DFT results

With r2SCAN, we obtain for YGe$_3$ (space group Cmcm, no. 63) a n(Y 4d) per atom summed over filled states of 2.2, an occupied Y 4d band centre relative to E$_F$ of -2.65 eV, a n(Ge 4s) per atom summed over filled states of 1.4, an occupied Ge 4s band centre relative to E$_F$ of -8.34 eV, a n(Ge 4p) per atom summed over filled states of 2.7 and an occupied Ge 4p band centre relative to E$_F$ of -3.03 eV.

Calculations on Ag2NiV2Te6 (space group P-1) with r2SCAN+rVV10 yield a n(Ag 4d) per atom summed over filled states of 9.9, an occupied Ag 4d band centre relative to E$_F$ of -4.30 eV, a n(Ni 3d) per atom summed over filled states of 8.8, an occupied Ni 3d band centre relative to E$_F$ of -2.48 eV, a n(V 3d) per atom summed over filled states of 3.9 and an occupied V 3d band centre relative to E$_F$ of -1.40 eV.

With r2SCAN+U, we obtain for BiMgNi$_2$O$_6$ (space group R3, no. 146) a n(Bi 6s) per atom summed over filled states of 1.0, an occupied Bi 6s band centre relative to E$_F$ of -9.69 eV, a n(Bi 6p) per atom summed over filled states of 1.1, an occupied Bi 6p band centre relative to E$_F$ of -5.01 eV, a n(Ni 3d) per atom summed over filled states of 8.1 and an occupied Ni 3d band centre relative to E$_F$ of -3.37 eV.

Calculations on Ti11Co4Pd9 (space group Cmmm) with r2SCAN yield a n(Ti 3d) per atom summed over filled states of 2.8, an occupied Ti 3d band centre relative to E$_F$ of -2.10 eV, a n(Co 3d) per atom summed over filled states of 7.9, an occupied Co 3d band centre relative to E$_F$ of -2.17 eV, a n(Pd 4d) per atom summed over filled states of 9.2 and an occupied Pd 4d band centre relative to E$_F$ of -3.77 eV.

Calculations on Y$_4$Al$_4$O$_{11}$ (space group Pm, no. 6) with r2SCAN yield a n(Y 4d) per atom summed over filled states of 1.3, a mean energy of the filled yttrium 4d states measured from the valence band edge of -5.55 eV, a n(Al 3p) per atom summed over filled states of 0.8, a mean energy of the filled aluminum 3p states measured from the valence band edge of -6.21 eV, a n(O 2p) per atom summed over filled states of 5.1 and a mean energy of the filled oxygen 2p states measured from the valence band edge of -5.54 eV.

With r2SCAN, we obtain for Rh$_5$Zn$_2$SiB$_2$ (space group P4/mbm, no. 127) a n(Rh 4d) per atom summed over filled states of 8.4, an occupied Rh 4d band centre relative to E$_F$ of -3.37 eV, a n(Zn 3d) per atom summed over filled states of 10, an occupied Zn 3d band centre relative to E$_F$ of -7.54 eV, a n(Si 3p) per atom summed over filled states of 2.7 and an occupied Si 3p band centre relative to E$_F$ of -4.90 eV.

With r2SCAN, we obtain for HfRh$_6$Ga$_5$ (space group Cmmm, no. 65) a n(Ga 4p) per atom summed over filled states of 2.1 and an occupied Ga 4p band centre relative to E$_F$ of -4.55 eV.

Calculations on FeCoGaSi (space group F-43m) with r2SCAN yield a n(Ga 4p) per atom summed over filled states of 2.4, an occupied Ga 4p band centre relative to E$_F$ of -5.35 eV, a n(Si 3p) per atom summed over filled states of 2.8 and an occupied Si 3p band centre relative to E$_F$ of -5.30 eV.

With r2SCAN+rVV10, we obtain for C8H12CdN6S4 (space group P21/c) a n(H 1s) per atom summed over filled states of 0.6, a mean energy of the filled hydrogen 1s states measured from the valence band edge of -6.16 eV, a n(S 3p) per atom summed over filled states of 4.4 and a mean energy of the filled sulfur 3p states measured from the valence band edge of -1.98 eV.

With r2SCAN, we obtain for Y$_3$Au$_4$In$_7$ (space group C2/m, no. 12) a n(In 5p) per atom summed over filled states of 2.3 and an occupied In 5p band centre relative to E$_F$ of -3.33 eV.

Calculations on La$_3$MgCo$_8$ (space group R3m, no. 160) with r2SCAN yield a n(La 5d) per atom summed over filled states of 2.8, an occupied La 5d band centre relative to E$_F$ of -2.46 eV, a n(La 4f) per atom summed over filled states of 0.3, an occupied La 4f band centre relative to E$_F$ of -1.58 eV, a n(Co 3d) per atom summed over filled states of 7.8 and an occupied Co 3d band centre relative to E$_F$ of -2.24 eV.

With r2SCAN+U, we obtain for Y$_2$NpO$_6$ (space group P4$_2$/mnm, no. 136) a n(Y 4d) per atom summed over filled states of 1.1, a mean energy of the filled yttrium 4d states measured from the valence band edge of -2.37 eV, a n(Np 6d) per atom summed over filled states of 1.6, a mean energy of the filled neptunium 6d states measured from the valence band edge of -3.03 eV, a n(Np 5f) per atom summed over filled states of 3.5 and a mean energy of the filled neptunium 5f states measured from the valence band edge of -1.30 eV.

Calculations on CaRh$_2$In$_9$ (space group P6/mmm, no. 191) with r2SCAN yield a n(Rh 4d) per atom summed over filled states of 8.4, an occupied Rh 4d band centre relative to E$_F$ of -2.88 eV, a n(In 5s) per atom summed over filled states of 1.1, an occupied In 5s band centre relative to E$_F$ of -5.85 eV, a n(In 5p) per atom summed over filled states of 2.1 and an occupied In 5p band centre relative to E$_F$ of -3.50 eV.

With r2SCAN+U, we obtain for Ce$_3$CmZr$_4$O$_{14}$ (space group R-3m, no. 166) a per-atom curium 5f orbital population (occupied states) of 7.1, an ε_5f − E$_{VBM}$ (Cm, occupied states) of -3.01 eV, a n(Zr 4d) per atom summed over filled states of 1.7, a mean energy of the filled zirconium 4d states measured from the valence band edge of -5.38 eV, a n(O 2p) per atom summed over filled states of 4.9 and a mean energy of the filled oxygen 2p states measured from the valence band edge of -4.37 eV.

With r2SCAN, we obtain for Ti$_3$PdPt$_2$ (space group Cmmm, no. 65) a n(Ti 3d) per atom summed over filled states of 2.8, an occupied Ti 3d band centre relative to E$_F$ of -2.05 eV, a n(Pd 4d) per atom summed over filled states of 9.2, an occupied Pd 4d band centre relative to E$_F$ of -3.94 eV, a n(Pt 5d) per atom summed over filled states of 8.9 and an occupied Pt 5d band centre relative to E$_F$ of -4.15 eV.

With r2SCAN+rVV10, we obtain for C26H30N4O9 (space group C2) a n(N 2p) per atom summed over filled states of 2.6 and a mean energy of the filled nitrogen 2p states measured from the valence band edge of -5.83 eV.

Calculations on MnC6H2O4N2·2H2O (space group P-1) with r2SCAN+rVV10 yield a n(Mn 3d) per atom summed over filled states of 5.2, a mean energy of the filled manganese 3d states measured from the valence band edge of -1.81 eV, a n(C 2p) per atom summed over filled states of 2.1, a mean energy of the filled carbon 2p states measured from the valence band edge of -6.96 eV, a n(O 2p) per atom summed over filled states of 4.8 and a mean energy of the filled oxygen 2p states measured from the valence band edge of -5.01 eV.

With r2SCAN, we obtain for RhPtCu$_3$ (space group C2/m, no. 12) a n(Rh 4d) per atom summed over filled states of 8.4, an occupied Rh 4d band centre relative to E$_F$ of -2.69 eV, a n(Pt 5d) per atom summed over filled states of 9.0, an occupied Pt 5d band centre relative to E$_F$ of -3.69 eV, a n(Cu 3d) per atom summed over filled states of 9.8 and an occupied Cu 3d band centre relative to E$_F$ of -2.65 eV.

With r2SCAN+rVV10, we obtain for Na2CaCeTe4 (space group P2/m) a n(Ce 5d) per atom summed over filled states of 2.2, a n(Ce 4f) per atom summed over filled states of 1.1, a mean energy of the filled cerium 4f states measured from the valence band edge of -0.59 eV, a n(Te 5s) per atom summed over filled states of 1.8, a mean energy of the filled tellurium 5s states measured from the valence band edge of -9.78 eV and a n(Te 5p) per atom summed over filled states of 4.9.

With r2SCAN+rVV10, we obtain for C$_2$H$_7$O$_2$N$_3$ (space group P-1, no. 2) a n(N 2p) per atom summed over filled states of 3.1 and a mean energy of the filled nitrogen 2p states measured from the valence band edge of -5.86 eV.

With r2SCAN, we obtain for AuScOSe (space group P2221) a n(Se 4p) per atom summed over filled states of 4.6 and a mean energy of the filled selenium 4p states measured from the valence band edge of -2.92 eV.

With r2SCAN+rVV10, we obtain for C$_{12}$H$_{16}$CdN$_2$O$_{10}$ (space group P-1, no. 2) a n(C 2p) per atom summed over filled states of 2.6, a mean energy of the filled carbon 2p states measured from the valence band edge of -5.29 eV, a n(O 2p) per atom summed over filled states of 4.9 and a mean energy of the filled oxygen 2p states measured from the valence band edge of -3.81 eV.

With r2SCAN, we obtain for MnFeAl (space group Pnma) a n(Mn 3d) per atom summed over filled states of 5.7, an occupied Mn 3d band centre relative to E$_F$ of -2.43 eV, a n(Fe 3d) per atom summed over filled states of 6.9, an occupied Fe 3d band centre relative to E$_F$ of -2.20 eV, a n(Al 3p) per atom summed over filled states of 2.6 and an occupied Al 3p band centre relative to E$_F$ of -3.51 eV.

Calculations on La$_{12}$Ru$_6$Sn (space group Im-3, no. 204) with r2SCAN yield a n(La 5d) per atom summed over filled states of 2.1, an occupied La 5d band centre relative to E$_F$ of -1.68 eV, a n(La 4f) per atom summed over filled states of 0.2, an occupied La 4f band centre relative to E$_F$ of -1.45 eV, a n(Ru 4d) per atom summed over filled states of 7.4 and an occupied Ru 4d band centre relative to E$_F$ of -1.95 eV.